- Cu2InGaW4O16 [C2]: MS2 (remark: doubtful: it includes the strain energy of another functional's geometry) energy of mixing ΔE_mix (reference states: CuInW2O8 and CuGaW2O8, both in space group C2/c) 6.315 meV atom⁻¹